Calculated properties

| formula | method | remark | static dielectric constant |
|---|---|---|---|
| amorphous Nb32Ta7Te61 oxide | DFT-r2SCAN | a learned potential made the glass | 26.3 |
| a-Al₀.₈₆Hf₀.₀₇Si₀.₀₇O₁.₅₇ | DFT-r2SCAN | a learned potential made the glass | 10.8 |
| amorphous Si69Ca31 oxynitride with 35% N | DFT-r2SCAN | a learned potential made the glass | 8.84 |
| a-Nb₀.₃₅Ta₀.₀₇Te₀.₅₈O₂.₂₁ | DFT-r2SCAN | a learned potential made the glass | 26.1 |
| a-Al₀.₄₆Si₀.₂₄Hf₀.₁₉Zr₀.₁₁O₁.₇₇ | DFT-r2SCAN | a learned potential made the glass | 11.2 |
| amorphous Ge40Si22Se38 | DFT-r2SCAN | a learned potential made the glass | 13.8 |
| amorphous Si59Mg41 oxynitride with 42% N | DFT-r2SCAN | a learned potential made the glass | 8.57 |
| a-In₀.₅Al₀.₂₇Sn₀.₂₃O₁.₆₁ | DFT-r2SCAN | a learned potential made the glass | 14.7 |
| a-Ge₀.₃₈Sb₀.₀₇S₀.₅₅ | DFT-r2SCAN | a learned potential made the glass | 15.5 |
| amorphous aluminum magnesium oxynitride (Mg/(Al+Mg) = 0.2, N/(N+O) = 0.09) | DFT-r2SCAN | a learned potential made the glass | 8.52 |
| a-Al₀.₅₈Si₀.₃₅Ba₀.₀₇O₁.₆₄ | DFT-r2SCAN | a learned potential made the glass | 7.01 |
| amorphous In77Si17Ge6 oxide | DFT-r2SCAN | a learned potential made the glass | 13.5 |